crystal, symmetry, functional, result
Sc₃₄SrO₃N₃₂, "I4/m, no. 87", r2SCAN meta-GGA, theoretical E_gap 0.00 eV
Ba6Ca6Mg(CO3)13, R3, r2SCAN meta-GGA, theoretical lowest direct bandgap 5.39 eV